Simulation summary

HSE06 gives Mn$_{6}$Zn$_{2}$CN [Fm$\bar{3}$m] a computed bandgap of 0.00 eV.